First-principles data

GGA-PBEsol predicts that K2TeO2F4 (I4/m) (on the lattice of Rb2TeO2F4) has a conduction-band effective mass of 0.93 m_e. r²SCAN+D3(BJ) gives rocksalt InP a density of states N(E) averaged over approximately EF ± 0.2 eV of 0.489 states/eV per atom and an average Fermi velocity of 7.155 10⁵ m/s. MACE-MPA-0 (machine-learned potential) gives tetragonal MgMn2B2 (I4/mmm, tetragonal) (remark: without LO-TO splitting) a highest Γ-point phonon frequency of 495 1/cm. HSE gives tetragonal Sn2FeTe2F2 (P-4m2, tetragonal) (remark: doubtful: the cell isn't fully relaxed) a theoretical bandgap energy of 0.73 eV. r²SCAN predicts that monoclinic BaAs3 (C2/m, monoclinic) (+2% strain applied along the [001] axis) has a volume per atom of 28.3 Å³ per atom. SCAN+rVV10 gives triclinic C22H32Se4 (P-1, triclinic) (with the lattice vectors of C22H32S4) a reciprocal of the direction-averaged inverse hole effective mass of 1.351 m_e. GGA-PBEsol gives CoNi2Pd (P4/mmm) (+2% biaxial strain in the (001) plane) a strain perpendicular to the (001) plane of -2.601 %. PBEsol+D3(BJ) gives hexagonal Xe (P63/mmc, hexagonal) (external pressure of 6 GPa) a reciprocal of the direction-averaged inverse hole effective mass of 0.717 m_e. HSE gives hexagonal Zr6RuIn2 (P-62m, hexagonal) an elastic stiffness c33 of 165.4 GPa, an elastic stiffness c44 of 52.77 GPa, a ν (Hill average) of 0.325, an aggregate compressional wave velocity VP of 4.644 km/s, a vt (polycrystal) of 2.364 km/s and a Debye temperature ΘD from the average sound velocity of 282.0 K. MACE-MPA-0 (machine-learned potential) predicts that rhombohedral Ba2CdB2O6 (R-3m, rhombohedral) has an elastic stiffness c11 of 68.15 GPa, an elastic stiffness c12 of 200.2 GPa, an elastic stiffness c13 of 48.43 GPa, an elastic stiffness c33 of 90.07 GPa and an elastic stiffness c44 of -0.77 GPa. MS2 gives monoclinic MnPtSe4 (C2/m, monoclinic) a largest atomic spin magnetic moment of 3.109 μB. WC predicts that tetragonal Sc4CoCu3 (P4/mmm, tetragonal) has a density of states N(E) averaged over approximately EF ± 0.2 eV of 0.741 states/eV per atom and a DOS spin polarization near EF of 0.50 %.